[HSE06 on r²SCAN+rVV10 geometries] antipolar o-Hf₀.₅Zr₀.₅O₂ (Pbca) with 6.25% B cation substitution compensated by 1.56% vacancies on the O sublattice, 0 GPa, Hf₁₅Zr₁₅B₂O₆₃ quasirandom supercell, single configuration (remark: not checked against measurements): highest occupied state relative to that of the ferroelectric Pca2_1 phase (anion alignment) = 0.05 eV, conduction band edge relative to that of the polar Pca21 phase, with levels aligned at the anions = -0.04 eV
[HSE06 on r²SCAN+rVV10 geometries] monoclinic ZrO₂, space group P21/c, with La on 6.25% and Ta on 6.25% of cation sites, 0 GPa, Zr₂₈La₂Ta₂O₆₄ quasirandom supercell, single configuration (remark: not checked against measurements): highest occupied state relative to that of the ferroelectric Pca2_1 phase (anion alignment) = -0.02 eV, conduction band edge relative to that of the polar Pca21 phase, with levels aligned at the anions = -0.15 eV
[HSE06 on r²SCAN+rVV10 geometries] (Gd, Ta)-codoped t-Hf₀.₅Zr₀.₅O₂ (P42/nmc) with dopants on 12.5% and 12.5% of cation sites, respectively, 0 GPa, Hf₁₂Zr₁₂Gd₄Ta₄O₆₄ quasirandom supercell, single configuration (remark: not checked against measurements; 4f levels left out): highest occupied state relative to that of the ferroelectric Pca2_1 phase (anion alignment) = -0.10 eV, conduction band edge relative to that of the polar Pca21 phase, with levels aligned at the anions = 0.16 eV
[HSE06 on r²SCAN+rVV10 geometries] (Sc,Ta)-codoped HfO₂ in the non-polar Pbcn phase, with Sc on 3.12% and Ta on 3.12% of cation sites, 0 GPa, Hf₃₀ScTaO₆₄ quasirandom supercell, single configuration (remark: not checked against measurements): highest occupied state relative to that of the ferroelectric Pca2_1 phase (anion alignment) = -0.38 eV, conduction band edge relative to that of the polar Pca21 phase, with levels aligned at the anions = 0.22 eV
[HSE06 on r²SCAN+rVV10 geometries] monoclinic (P21/c) Hf0.5Zr0.5O2 with Al on 6.25% of the cation sites and compensating vacancies on 1.56% of the O sites, stress-free, one quasi-random Hf15Zr15Al2O63 cell (remark: not checked against measurements): highest occupied state relative to that of the ferroelectric Pca2_1 phase (anion alignment) = 0.06 eV, conduction band edge relative to that of the polar Pca21 phase, with levels aligned at the anions = 0.24 eV
[HSE06 on r²SCAN+rVV10 geometries] antipolar orthorhombic (Pbca) Hf0.5Zr0.5O2 with Ni on 6.25% of the cation sites and compensating vacancies on 3.12% of the O sites, stress-free, one quasi-random Hf15Zr15Ni2O62 cell (remark: not checked against measurements): highest occupied state relative to that of the ferroelectric Pca2_1 phase (anion alignment) = -0.15 eV, conduction band edge relative to that of the polar Pca21 phase, with levels aligned at the anions = -0.23 eV
[HSE06 on r²SCAN+rVV10 geometries] antipolar o-HfO₂ (Pbca) with 9.38% Ba cation substitution compensated by 4.69% vacancies on the O sublattice, 0 GPa, Hf₂₉Ba₃O₆₁ quasirandom supercell, single configuration (remark: not checked against measurements; a more distorted form of the stress-free polar phase is lower): highest occupied state relative to that of the ferroelectric Pca2_1 phase (anion alignment) = 0.01 eV, conduction band edge relative to that of the polar Pca21 phase, with levels aligned at the anions = 0.30 eV
[HSE06 on r²SCAN+rVV10 geometries] P21/c monoclinic phase of Hf₀.₅Zr₀.₅O₂ with N dopants at 6.25% of anion sites and charge-neutralizing O vacancies at 3.12% of sites, 0 GPa, Hf₁₆Zr₁₆O₅₈N₄ quasirandom supercell, single configuration (remark: not checked against measurements): highest occupied state relative to that of the ferroelectric Pca2_1 phase (anion alignment) = 0.04 eV, conduction band edge relative to that of the polar Pca21 phase, with levels aligned at the anions = -0.23 eV
[HSE06 on r²SCAN+rVV10 geometries] Sc/Ta-codoped Hf₀.₅Zr₀.₅O₂ in the antipolar Pbca phase, 6.25 cation% Sc and 6.25 cation% Ta, 0 GPa, Hf₁₄Zr₁₄Sc₂Ta₂O₆₄ quasirandom supercell, single configuration (remark: not checked against measurements): highest occupied state relative to that of the ferroelectric Pca2_1 phase (anion alignment) = -0.12 eV, conduction band edge relative to that of the polar Pca21 phase, with levels aligned at the anions = -0.14 eV
[HSE06 on r²SCAN+rVV10 geometries] monoclinic ZrO₂ of space group P21/c doped with Ta at a 12.5% cation-site fraction and N at a 6.25% anion-site fraction, 0 GPa, Zr₂₈Ta₄O₆₀N₄ quasirandom supercell, single configuration (remark: not checked against measurements): highest occupied state relative to that of the ferroelectric Pca2_1 phase (anion alignment) = -0.03 eV, conduction band edge relative to that of the polar Pca21 phase, with levels aligned at the anions = -0.09 eV
[HSE06 on r²SCAN+rVV10 geometries] HfO₂ (tetragonal, P42/nmc) with [Si] = 12.5% of cation sites and the dopants filling consecutive cation planes normal to the FE-phase a axis one by one, unstrained Hf₂₈Si₄O₆₄ supercell (remark: not checked against measurements; the tetragonal cell is distorted, and is tetragonal only on average): highest occupied state relative to that of the ferroelectric Pca2_1 phase (anion alignment) = -0.10 eV, conduction band edge relative to that of the polar Pca21 phase, with levels aligned at the anions = 0.23 eV
[HSE06 on r²SCAN+rVV10 geometries] Be-doped Pbcn HfO₂ (6.25 cat.% Be) with compensating O vacancies on 3.12% of O sites, 0 GPa, Hf₃₀Be₂O₆₂ quasirandom supercell, single configuration (remark: not checked against measurements): highest occupied state relative to that of the ferroelectric Pca2_1 phase (anion alignment) = -0.12 eV, conduction band edge relative to that of the polar Pca21 phase, with levels aligned at the anions = -0.05 eV